DFT results

A surface Al atom (bonded to 3 N and F; 1.8 Å below the adsorbate-free surface's top heavy atom; one of 2 alike) beside reacted HBr (split into Br (on Al) and H (on F)) on AlN(0001) with a 3:4 ratio of adsorbed F to top-layer Al (surface coverage 1.00 nm⁻²) was studied in r2SCAN+rVV10 (remark: the slab has an unscreened polarization field; other products may be lower), where its shortest Al–N bond equals 1.87 Å, its longest Al–N bond equals 1.94 Å and its length of the Al–F bond equals 1.94 Å.